First-principles data

At the r2SCAN level, RuNi₃Ca₂Ge₄ (space group P-4m2) shows an occupation n_4p per Ge atom of 3.2 and an EF-referenced center of mass of the occupied Ge 4p partial DOS of -3.37 eV.
According to r2SCAN+rVV10, AuRb₃Se₂ (space group R-3c) has an occupation n_4p per Rb atom of 6.0, a rubidium 4p band centre (filled states only, valence band top at zero) of -10.75 eV, an occupation n_5d per Au atom of 9.7, a gold 5d band centre (filled states only, valence band top at zero) of -3.01 eV, an occupation n_4p per Se atom of 5.1 and a selenium 4p band centre (filled states only, valence band top at zero) of -1.07 eV.
According to r2SCAN+rVV10, C₁₅H₈N₂OS (space group P2₁) has an occupation n_2p per N atom of 3.5, a nitrogen 2p band centre (filled states only, valence band top at zero) of -3.48 eV, an occupation n_3p per S atom of 3.8 and a sulfur 3p band centre (filled states only, valence band top at zero) of -3.53 eV.
At the r2SCAN level, CoAuSe2 (space group P63/mmc) shows an occupation n_3d per Co atom of 7.7, an EF-referenced center of mass of the occupied Co 3d partial DOS of -2.13 eV, an occupation n_5d per Au atom of 9.6, an EF-referenced center of mass of the occupied Au 5d partial DOS of -3.74 eV, an occupation n_4p per Se atom of 4.5 and an EF-referenced center of mass of the occupied Se 4p partial DOS of -4.15 eV.
According to r2SCAN, In₂Mg₄Ba (space group P4₂/mnm) has an occupation n_5p per Ba atom of 6.0, an EF-referenced center of mass of the occupied Ba 5p partial DOS of -13.76 eV, an occupation n_5s per In atom of 1.7, an EF-referenced center of mass of the occupied In 5s partial DOS of -5.58 eV, an occupation n_5p per In atom of 3.7 and an EF-referenced center of mass of the occupied In 5p partial DOS of -1.77 eV.
According to r2SCAN, ZnO₂H₂ (space group P2₁2₁2₁) has an occupation n_3d per Zn atom of 9.9, a zinc 3d band centre (filled states only, valence band top at zero) of -3.75 eV, an occupation n_2p per O atom of 5.2, an oxygen 2p band centre (filled states only, valence band top at zero) of -2.92 eV, an occupation n_1s per H atom of 0.3 and a hydrogen 1s band centre (filled states only, valence band top at zero) of -5.71 eV.
According to r2SCAN, Ir₅RhV₂ (space group Amm2) has an occupation n_3d per V atom of 3.8, an EF-referenced center of mass of the occupied V 3d partial DOS of -2.47 eV, an occupation n_4d per Rh atom of 8.2, an EF-referenced center of mass of the occupied Rh 4d partial DOS of -3.45 eV, an occupation n_5d per Ir atom of 7.8 and an EF-referenced center of mass of the occupied Ir 5d partial DOS of -3.82 eV.
According to r2SCAN, Al₄NiCa (space group Cmcm) has an occupation n_3d per Ni atom of 9.0, an EF-referenced center of mass of the occupied Ni 3d partial DOS of -2.40 eV, an occupation n_3p per Al atom of 2.3 and an EF-referenced center of mass of the occupied Al 3p partial DOS of -3.15 eV.
According to r2SCAN, Re₂Lu₅O₁₂ (space group C2/m) has an occupation n_5d per Lu atom of 1.2, a lutetium 5d band centre (filled states only, valence band top at zero) of -4.74 eV, an occupation n_4f per Lu atom of 14, a lutetium 4f band centre (filled states only, valence band top at zero) of -3.75 eV, an occupation n_5d per Re atom of 4.5 and a rhenium 5d band centre (filled states only, valence band top at zero) of -5.18 eV.
At the r2SCAN+U level, CrSnIrO6 (space group P42nm) shows an occupation n_5d per Ir atom of 6.4, an iridium 5d band centre (filled states only, valence band top at zero) of -3.83 eV, an occupation n_2p per O atom of 4.9 and an oxygen 2p band centre (filled states only, valence band top at zero) of -3.84 eV.
According to r2SCAN, AuPd₆Ba₂B (space group R-3m) has an occupation n_2p per B atom of 2.3 and an EF-referenced center of mass of the occupied B 2p partial DOS of -4.67 eV.
At the r2SCAN level, Zn₂YLaAs₂O₂ (space group P4mm) shows an occupation n_2p per O atom of 4.8 and an oxygen 2p band centre (filled states only, valence band top at zero) of -4.05 eV.
According to r2SCAN, Ag2Zn5Ga4 (space group C2/m) has an occupation n_4p per Ga atom of 2.5 and an EF-referenced center of mass of the occupied Ga 4p partial DOS of -3.78 eV.
According to r2SCAN, IrCaSr₃O₆ (space group R-3c) has an occupation n_5d per Ir atom of 6.7, an iridium 5d band centre (filled states only, valence band top at zero) of -3.61 eV, an occupation n_2p per O atom of 5.2 and an oxygen 2p band centre (filled states only, valence band top at zero) of -3.39 eV.
According to r2SCAN, InAu₆Ca (space group Amm2) has an occupation n_5d per Au atom of 9.8, an EF-referenced center of mass of the occupied Au 5d partial DOS of -4.49 eV, an occupation n_5s per In atom of 1.4, an EF-referenced center of mass of the occupied In 5s partial DOS of -5.94 eV, an occupation n_5p per In atom of 2.5 and an EF-referenced center of mass of the occupied In 5p partial DOS of -3.75 eV.
At the r2SCAN level, CuPd₆Mn₂ (space group P4₂/mnm) shows an occupation n_3d per Mn atom of 5.4, an EF-referenced center of mass of the occupied Mn 3d partial DOS of -2.99 eV, an occupation n_4d per Pd atom of 9.4, an EF-referenced center of mass of the occupied Pd 4d partial DOS of -2.65 eV, an occupation n_3d per Cu atom of 9.8 and an EF-referenced center of mass of the occupied Cu 3d partial DOS of -2.29 eV.
At the r2SCAN level, KSb₃O₄Cl₂ (space group Amm2) shows an occupation n_2p per O atom of 5.0, an oxygen 2p band centre (filled states only, valence band top at zero) of -3.61 eV, an occupation n_3p per Cl atom of 5.6 and a chlorine 3p band centre (filled states only, valence band top at zero) of -1.77 eV.
According to r2SCAN, KH₄C₂PO₆ (space group P2₁) has an occupation n_3p per P atom of 1.1, a phosphorus 3p band centre (filled states only, valence band top at zero) of -4.85 eV, an occupation n_2p per O atom of 4.8 and an oxygen 2p band centre (filled states only, valence band top at zero) of -2.74 eV.
At the r2SCAN level, Ti₂MnS₄ (space group R3m) shows an occupation n_3d per Mn atom of 5.3, an EF-referenced center of mass of the occupied Mn 3d partial DOS of -3.52 eV, an occupation n_3d per Ti atom of 2.7, an EF-referenced center of mass of the occupied Ti 3d partial DOS of -2.86 eV, an occupation n_3p per S atom of 4.8 and an EF-referenced center of mass of the occupied S 3p partial DOS of -4.05 eV.
At the r2SCAN level, AuP₂ (space group Cmmm) shows an occupation n_5d per Au atom of 9.5, an EF-referenced center of mass of the occupied Au 5d partial DOS of -5.23 eV, an occupation n_3p per P atom of 3.5 and an EF-referenced center of mass of the occupied P 3p partial DOS of -5.06 eV.
At the r2SCAN level, elpasolite ErNaRb₂F₆ shows an occupation n_4p per Rb atom of 6.0, a rubidium 4p band centre (filled states only, valence band top at zero) of -6.86 eV, an occupation n_5d per Er atom of 1.1, an erbium 5d band centre (filled states only, valence band top at zero) of -1.36 eV, an occupation n_2p per F atom of 5.7 and a fluorine 2p band centre (filled states only, valence band top at zero) of -0.71 eV.
According to r2SCAN+rVV10, RbAtCl4 (space group I4/mcm) has an occupation n_4p per Rb atom of 6.0, a rubidium 4p band centre (filled states only, valence band top at zero) of -8.82 eV, an occupation n_6p per At atom of 3.8, an occupation n_3p per Cl atom of 5.5 and a chlorine 3p band centre (filled states only, valence band top at zero) of -1.78 eV.
According to r2SCAN+rVV10, β-Tl₂TeO₃ has an occupation n_5p per Te atom of 2.0, a tellurium 5p band centre (filled states only, valence band top at zero) of -4.22 eV, an occupation n_2p per O atom of 4.9 and an oxygen 2p band centre (filled states only, valence band top at zero) of -2.66 eV.
According to r2SCAN+rVV10, Bi₅InHg₂ (space group Cm) has an occupation n_5d per Hg atom of 9.9, an EF-referenced center of mass of the occupied Hg 5d partial DOS of -7.13 eV, an occupation n_5s per In atom of 1.5, an EF-referenced center of mass of the occupied In 5s partial DOS of -4.75 eV, an occupation n_5p per In atom of 1.8 and an occupation n_6s per Bi atom of 1.9.
At the r2SCAN level, Fe₆Ta₂B (space group I4/mmm) shows an occupation n_5d per Ta atom of 4.1, an EF-referenced center of mass of the occupied Ta 5d partial DOS of -2.71 eV, an occupation n_3d per Fe atom of 6.8, an EF-referenced center of mass of the occupied Fe 3d partial DOS of -2.32 eV, an occupation n_2p per B atom of 2.8 and an EF-referenced center of mass of the occupied B 2p partial DOS of -4.45 eV.
According to r2SCAN, Ga₅Pd (space group P2₁/m) has an occupation n_4d per Pd atom of 9.2, an EF-referenced center of mass of the occupied Pd 4d partial DOS of -4.22 eV, an occupation n_4s per Ga atom of 1.1, an EF-referenced center of mass of the occupied Ga 4s partial DOS of -6.22 eV, an occupation n_4p per Ga atom of 1.9 and an EF-referenced center of mass of the occupied Ga 4p partial DOS of -4.07 eV.
At the r2SCAN+rVV10 level, C₁₂H₉BrCl₃NO (space group P-1) shows an occupation n_2p per N atom of 4.0, a nitrogen 2p band centre (filled states only, valence band top at zero) of -5.70 eV, an occupation n_4p per Br atom of 5.0, a bromine 4p band centre (filled states only, valence band top at zero) of -2.50 eV, an occupation n_3p per Cl atom of 5.0 and a chlorine 3p band centre (filled states only, valence band top at zero) of -3.64 eV.
At the r2SCAN+rVV10 level, ZrSc₃Na₃Te₈ (space group R-3m) shows an occupation n_3d per Sc atom of 1.7, an occupation n_4d per Zr atom of 2.7, an occupation n_5s per Te atom of 1.8, a tellurium 5s band centre (filled states only, valence band top at zero) of -10.81 eV, an occupation n_5p per Te atom of 4.8 and a tellurium 5p band centre (filled states only, valence band top at zero) of -2.39 eV.
At the r2SCAN level, ZnCo₂La₆ (space group Immm) shows an occupation n_5d per La atom of 2.4, an EF-referenced center of mass of the occupied La 5d partial DOS of -1.44 eV, an occupation n_4f per La atom of 0.2, an EF-referenced center of mass of the occupied La 4f partial DOS of -1.22 eV, an occupation n_3d per Co atom of 7.9 and an EF-referenced center of mass of the occupied Co 3d partial DOS of -1.64 eV.
According to r2SCAN, Zr₄N (space group Pm-3m) has an occupation n_4d per Zr atom of 2.9, an EF-referenced center of mass of the occupied Zr 4d partial DOS of -1.49 eV, an occupation n_2p per N atom of 4.1 and an EF-referenced center of mass of the occupied N 2p partial DOS of -4.42 eV.
According to r2SCAN, ZnCo₂Ti (space group P4/mmm) has an occupation n_3d per Ti atom of 3.0, an EF-referenced center of mass of the occupied Ti 3d partial DOS of -2.29 eV, an occupation n_3d per Co atom of 7.9, an EF-referenced center of mass of the occupied Co 3d partial DOS of -2.14 eV, an occupation n_3d per Zn atom of 9.9 and an EF-referenced center of mass of the occupied Zn 3d partial DOS of -7.34 eV.
At the r2SCAN level, ZnCuNi (space group Imm2) shows an occupation n_3d per Ni atom of 9.0, an EF-referenced center of mass of the occupied Ni 3d partial DOS of -1.51 eV, an occupation n_3d per Cu atom of 9.8, an EF-referenced center of mass of the occupied Cu 3d partial DOS of -3.17 eV, an occupation n_3d per Zn atom of 10 and an EF-referenced center of mass of the occupied Zn 3d partial DOS of -7.55 eV.